Computed values

We ran hybrid DFT (HSE06) on a vacancy–iron defect pair (V_Ga–Fe_Ga) in GaN (charge -2, spin 3, about C1 symmetry, nucleus: N with 1 Fe at 1.84 Å and 2 Ga at 1.86 to 1.87 Å, 1.84 Å from the atom with the most spin) and found that its isotropic hyperfine parameter A_iso of ¹⁴N is 5.96 MHz, its axial part b of the ¹⁴N hyperfine interaction (A∥ = a_iso + 2b) is 1.21 MHz, its ∫(ρ↑ − ρ↓) dV over the atom's Voronoi cell is 0.346 electrons, its atomic s spin population ρ_s (PAW sphere) is 0.015 electrons and its spin-up minus spin-down p occupation in the atom's PAW sphere is 0.219 electrons.
When arsenic substituting for aluminum in AlN (charge +1, spin 1/2, about Cs symmetry, nucleus: N with 1 As at 1.92 Å and 3 Al at 1.93 to 1.95 Å, 3.19 Å from the atom with the most spin) is calculated with hybrid DFT (HSE06) (remark: this charge is never the stable one), the isotropic hyperfine parameter A_iso of ¹⁴N is 30.9 MHz, the axial part b of the ¹⁴N hyperfine interaction (A∥ = a_iso + 2b) is 4.19 MHz, the ¹⁴N NQCC is 2.63 MHz, the EFG asymmetry parameter η is 0.05, the ∫(ρ↑ − ρ↓) dV over the atom's Voronoi cell is 0.080 electrons and the atomic s spin population ρ_s (PAW sphere) is 0.010 electrons.
We ran DD-PBE0 on HSE06 geometries on a phosphorus–carbon defect pair (P_Si–C_Si) in beta-Si3N4 (charge 0, spin 1/2, about C1 symmetry, nucleus: N with 1 P at 1.54 Å and 1 Si at 1.66 Å, 2.51 Å from the atom with the most spin) and found that its isotropic hyperfine parameter A_iso of ¹⁴N is 14.8 MHz, its axial part b of the ¹⁴N hyperfine interaction (A∥ = a_iso + 2b) is 1.14 MHz, its ¹⁴N NQCC is 2.15 MHz and its ∫(ρ↑ − ρ↓) dV over the atom's Voronoi cell is 0.027 electrons.
We ran PBEsol on HSE06 geometries on copper substituting for silicon in Si2N2O (Cmc2_1) (charge +1, spin 2, about C1 symmetry, nucleus: N with 2 Si at 1.74 to 1.75 Å and 1 Cu at 1.88 Å, 1.88 Å from the atom with the most spin) and found that its isotropic hyperfine parameter A_iso of ¹⁴N is 8.61 MHz, its axial part b of the ¹⁴N hyperfine interaction (A∥ = a_iso + 2b) is 4.08 MHz, its ¹⁴N NQCC is 1.59 MHz and its ∫(ρ↑ − ρ↓) dV over the atom's Voronoi cell is 0.550 electrons.